DFT (PBEsol) run on scandium vanadium boride ScV3B8 (No. 191), neutral Vac(Sc), 48-atom cell finished: density of states N(E) averaged over approximately E_F ± 0.4 eV = 0.307 states/eV per atom
r2SCAN+SOC run on Ir-Pd compound IrPd3 (No. 139), neutral Pd(Ir), 32-atom cell finished: density of states N(E) averaged over approximately E_F ± 0.4 eV = 1.312 states/eV per atom
rMS-RPBEl run on D019 Ti3Sn finished: density of states N(E) averaged over approximately E_F ± 0.4 eV = 1.146 states/eV per atom
r2SCAN meta-GGA run on strontium copper arsenide Sr3Cu4As4 (No. 164) finished: density of states N(E) averaged over approximately E_F ± 0.4 eV = 0.362 states/eV per atom
DFT-LDA run on Ca-Au-Al compound CaAu2Al (No. 62), In(Al), 1 in 8 finished: density of states N(E) averaged over approximately E_F ± 0.4 eV = 0.351 states/eV per atom
r2SCAN meta-GGA run on Cr-Ga-Al compound CrGaAl2 (No. 139), neutral Al(Ga), 32-atom cell finished: density of states N(E) averaged over approximately E_F ± 0.4 eV = 0.269 states/eV per atom, net magnetic moment of the simulation cell (spin only) = 0.059 μB, highest spin magnetic moment among all atomic sites = 2.810 μB
rVV10 run on Ti2WMoSe8 (Imm2) finished: density of states N(E) averaged over approximately E_F ± 0.4 eV = 0.345 states/eV per atom
r2SCAN+SOC run on La-In-Al compound La14InAl (No. 123) finished: density of states N(E) averaged over approximately E_F ± 0.4 eV = 1.315 states/eV per atom
r2SCAN meta-GGA run on B1 scandium monoselenide, Bi(Sc), 1 in 16 finished: density of states N(E) averaged over approximately E_F ± 0.4 eV = 0.655 states/eV per atom
HSE06+D3(BJ) run on Pt4 S3 Se7 Ti1 (No. 156), neutral Se(Pt) (site 1 of 4), 45-atom cell (remark: doubtful: the average over energy may be far from the value at the Fermi level itself, and can even change the other way) finished: density of states N(E) averaged over approximately E_F ± 0.4 eV = 0.112 states/eV per atom
GAM run on hP12-tungsten diboride finished: density of states N(E) averaged over approximately E_F ± 0.4 eV = 0.257 states/eV per atom
r2SCAN meta-GGA run on Fe2 La3 O14 Sb3 (No. 166) finished: density of states N(E) averaged over approximately E_F ± 0.4 eV = 0.187 states/eV per atom, spin polarization near E_F = -97.15 %, highest spin magnetic moment among all atomic sites = 3.748 μB
HSE06 hybrid DFT run on Ca-Ir-Pd-Sn compound Ca2IrPd3Sn4 (No. 115), Sc(Ca), 1 in 8 finished: density of states N(E) averaged over approximately E_F ± 0.4 eV = 0.373 states/eV per atom
r2SCAN+SOC run on Ta-Ir-Ga compound TaIr2Ga (No. 123), neutral H(i), 32-atom cell finished: density of states N(E) averaged over approximately E_F ± 0.4 eV = 0.356 states/eV per atom
r2SCAN-L run on hafnium aluminum germanide Hf2AlGe4 (No. 115), Zn(Al), 25% Zn finished: density of states N(E) averaged over approximately E_F ± 0.4 eV = 0.310 states/eV per atom
HISS run on C5 Mo2 Si2 Ti1 (No. 160) finished: density of states N(E) averaged over approximately E_F ± 0.4 eV = 0.290 states/eV per atom
HSE06 hybrid DFT run on tungsten digermanide (No. 139), Zr(W), 1 in 9 finished: density of states N(E) averaged over approximately E_F ± 0.4 eV = 0.214 states/eV per atom
DFT (PBEsol) run on titanium chromium tantalum carbide Ti2CrTa3C6 (No. 2) finished: density of states N(E) averaged over approximately E_F ± 0.4 eV = 0.361 states/eV per atom, spin polarization near E_F = 11.05 %, highest spin magnetic moment among all atomic sites = 1.435 μB
DFT (PBEsol) run on Nb3W3Ga2 (R32) finished: density of states N(E) averaged over approximately E_F ± 0.4 eV = 0.924 states/eV per atom, W3Ga–Nb3Ga mixing energy (Pm-3n endmembers as reference) = -1.354 meV atom⁻¹
DFT (PBEsol) run on Na1 Po1 Se2 (No. 141), neutral Se(Na), 32-atom cell (remark: doubtful) finished: density of states N(E) averaged over approximately E_F ± 0.4 eV = 0.255 states/eV per atom
OFR2 run on Ti3Ga2O (P4132) finished: density of states N(E) averaged over approximately E_F ± 0.4 eV = 0.449 states/eV per atom
DFT (PBEsol) run on Ta-Ru-Pt compound TaRuPt2 (No. 123), neutral V(Ta), 32-atom cell finished: density of states N(E) averaged over approximately E_F ± 0.4 eV = 0.684 states/eV per atom
DFT (PBEsol) run on V3Cr4 (R3m), Mn substituting for V (site 1 of 3), 1 in 12 finished: density of states N(E) averaged over approximately E_F ± 0.4 eV = 0.732 states/eV per atom
TM run on chromium titanium germanide CrTi2Ge2 (No. 127) finished: density of states N(E) averaged over approximately E_F ± 0.4 eV = 0.562 states/eV per atom